compound & space group & system & functional & result \\
\hline
NH$_{4}$La(C$_{2}$O$_{4}$)(SO$_{4}$)·H$_{2}$O & P2$_{1}$/c & - & r2SCAN+rVV10 shifted to the HSE06 gap & b-axis refractive index at 589 nm 1.64; principal refractive index at 589 nm (7° from a) 1.64; refractive index n for 589 nm light polarised almost normal to the a–b plane 1.67 \\
Cs7Fe4F15 & P21/c & - & r2SCAN+U & Neel temperature 12 K; mean-field ordering temperature 53 K; Curie–Weiss temperature -27 K; energy width of the spin-wave spectrum 8.0 meV; highest magnon speed 1.9 km s⁻¹ \\
La$_{2}$Y$_{3}$Sn$_{2}$ & C2/m & - & r²SCAN & Sn 5s orbital occupancy per atom 1.3; normalized first moment of the occupied Sn 5s projected density of states about E$_{F}$ -7.29 eV; Sn 5p orbital occupancy per atom 3.2; normalized first moment of the occupied Sn 5p projected density of states about E$_{F}$ -1.91 eV \\
ordered La$_{2}$AsSe$_{0.5}$S$_{0.5}$ & Imma & - & r2SCAN+rVV10 & mean Bader atomic volume of lanthanum 23.0 Å³; mean Bader atomic volume of arsenic 34.4 Å³; mean Bader atomic volume of selenium 33.1 Å³; mean Bader atomic volume of sulfur 30.4 Å³ \\
BeAl$_{2}$S$_{4}$ & I$\bar{4}$2m & - & r²SCAN & conduction-band effective mass 0.41 m_e \\
C$_{9}$H$_{8}$O$_{4}$ & P$\bar{1}$ & - & r2SCAN+rVV10 & mean Bader atomic volume of carbon 9.0 Å³; mean Bader atomic volume of hydrogen 6.1 Å³; mean Bader atomic volume of oxygen 16.2 Å³ \\
C$_{13}$H$_{12}$Cl$_{2}$O$_{6}$Zn & P$\bar{1}$ & - & r2SCAN+rVV10 & Zn 3d orbital occupancy per atom 10; DOS-weighted average of E − E$_{VBM}$ over occupied Zn 3d states -4.89 eV; H 1s orbital occupancy per atom 0.6; DOS-weighted average of E − E$_{VBM}$ over occupied H 1s states -6.08 eV; C 2p orbital occupancy per atom 2.6; DOS-weighted average of E − E$_{VBM}$ over occupied C 2p states -5.79 eV \\
NaAgSe & P4/nmm & - & r²SCAN & volume per atom 21.7 Å3/atom \\
Ti$_{3}$O$_{3}$N$_{2}$ & Cm & - & r2SCAN shifted to the HSE06 gap & static refractive index n(0) 2.64; high-frequency relative permittivity 6.98; optical constant n at 589 nm 2.84; long-wavelength birefringence 0.307; 589 nm birefringence 0.442; Abbe number (ν$_{d}$) 9.5 \\
Rh4PtZn2Ga & P4/mmm & - & r²SCAN & D(E$_{F}$) 0.90 per eV per atom \\
V$_{2}$WB$_{6}$ & P6/mmm & - & r²SCAN & V 3d orbital occupancy per atom 3.9; normalized first moment of the occupied V 3d projected density of states about E$_{F}$ -3.34 eV; W 5d orbital occupancy per atom 4.9; normalized first moment of the occupied W 5d projected density of states about E$_{F}$ -5.20 eV; B 2p orbital occupancy per atom 2.6; normalized first moment of the occupied B 2p projected density of states about E$_{F}$ -6.79 eV \\
Na$_{2}$LiCe$_{3}$S$_{6}$ & C2/m & - & r²SCAN & E$_{f}$ -2.07 eV per atom \\
La$_{2}$PdPtCu & P2$_{1}$/m & - & r²SCAN & minimum palladium–copper bond distance d$_{min}$ 2.65 angstrom; minimum platinum–copper bond distance d$_{min}$ 2.74 angstrom; minimum lanthanum–palladium bond distance d$_{min}$ 2.96 angstrom \\
Co2ScSnO6 & R3 & - & r2SCAN+U & average QTAIM charge of Co 1.46 e; average QTAIM charge of Sc 2.12 e; average QTAIM charge of Sn 2.56 e; average QTAIM charge of O -1.27 e \\
NiTi$_{4}$O$_{4}$(PO$_{4}$)$_{4}$ & P2$_{1}$/c & - & r2SCAN+U & hole effective mass along [010] 2.5 m_e; hole eff. mass (11° from c) 3.0 m_e; hole mass 11° off the bc-plane normal 12 m_e \\
MgZrIn$_{2}$ & P4/mmm & - & r²SCAN & Zr 4d orbital occupancy per atom 3.5; normalized first moment of the occupied Zr 4d projected density of states about E$_{F}$ -1.90 eV; In 5s orbital occupancy per atom 1.2; normalized first moment of the occupied In 5s projected density of states about E$_{F}$ -6.26 eV; In 5p orbital occupancy per atom 2.5; normalized first moment of the occupied In 5p projected density of states about E$_{F}$ -3.19 eV \\
MgPaI$_{6}$ & C2/m & - & r2SCAN+rVV10 & electric field gradient (EFG) V$_{zz}$ at magnesium nuclei 0.95 ×10²¹ V/m²; η of the EFG at Mg 0.18; Mg quadrupolar coupling magnitude 4.55 MHz; highest nuclear quadrupole resonance frequency of magnesium 1.36 MHz \\
La$_{3}$Ga$_{3}$Si & Imm2 & - & r²SCAN & elastic constant C$_{44}$ 37.4 GPa; elastic constant C$_{55}$ 37.3 GPa; elastic constant C$_{66}$ 50.6 GPa \\
LaNi$_{6}$Sn$_{6}$ & Immm & - & r²SCAN & resistivity × MFP, worst axis 26.4 ×10⁻¹⁶ Ω m² \\
LaPtZnAl$_{2}$ & P4/nmm & - & r²SCAN & mean Bader atomic volume of lanthanum 22.1 Å³; mean Bader atomic volume of platinum 34.5 Å³; mean Bader atomic volume of zinc 21.7 Å³; mean Bader atomic volume of aluminum 10.6 Å³ \\
KCdVBr6 & C2/c & - & r2SCAN+U+rVV10 & electron m* (∥ a) 5.3 m_e \\
TiPd12Sb3 & P4/mmm & 121Sb Mössbauer spectrum & r²SCAN & mean IS (vs. InSb) 0.73 mm/s \\
Y$_{3}$RuIn$_{5}$ & P$\bar{6}$2m & - & r²SCAN & resistivity × MFP, worst axis 24.3 ×10⁻¹⁶ Ω m² \\
Cs$_{2}$Te$_{2}$O$_{5}$ & Pbca & - & HSE06 & calculated minimum vertical gap between the valence and conduction bands 3.83 eV; bandgap calculated with spin–orbit coupling (SOC) 3.63 eV; calculated E$_{g}$^dir (with SOC) 3.63 eV \\
Ti$_{2}$Co$_{5}$GaB$_{2}$ & P4/mbm & - & r²SCAN & ω$_{p}$ 2.79 eV; √⟨v_F²⟩ 2.77 ×10⁵ m/s; ρ$_{0λ}$ product 19.7 ×10⁻¹⁶ Ω m²; ω$_{p}$,min 1.60 eV; maximum plasma frequency 4.28 eV; resistivity–mean free path product along the best axis 9.46 ×10⁻¹⁶ Ω m² \\
Bi$_{2}$TeO$_{6}$ & P2$_{1}$/c & - & HSE06 & calculated electronic band gap 4.92 eV \\
Ti$_{3}$GaC & C2/m & - & r²SCAN & ε$_{2}$ at 3 eV excluding the intraband (Drude) term 13; ε$_{2}$ at 5 eV excluding the intraband (Drude) term 10 \\
KCuRhF$_{6}$ & Imma & - & r2SCAN+U & magnetic moment per atom 0.00 Bohr magnetons per atom \\
cubic Rb$_{2}$Hg(CN)$_{4}$ & - & - & r2SCAN+rVV10 & ratio of bulk to shear moduli (K/G) 7.89; longitudinal sound velocity v$_{L}$ 2.69 km s⁻¹; transverse sound velocity 0.88 km s⁻¹; average elastic wave velocity v$_{m}$ 1.01 km s⁻¹; Debye temperature (Θ$_{D}$) 102 K; minimum lattice contribution to the thermal conductivity 0.29 W/m·K \\
Ag$_{2}$MnGeTe$_{4}$ & I$\bar{4}$2m & - & r2SCAN+rVV10 & bulk modulus B$_{0}$ 46 GPa \\
MnTi$_{3}$Te$_{6}$ & R$\bar{3}$ & - & r2SCAN + SOC & magnetocrystalline anisotropy constant -0.48 MJ/m³; magnetic anisotropy energy (MAE) -0.20 meV per magnetic atom; spin-only saturation magnetization μ₀M_s 0.13 T \\
RbPb$_{2}$F$_{7}$ & Cmmm & - & r²SCAN & luminous transmittance T$_{lum}$ for a 10 nm thin film 99 %; width of the hyperbolic frequency range 0.58 eV; average interband contribution to Im(ε) in the 800–2500 nm range 2.3 \\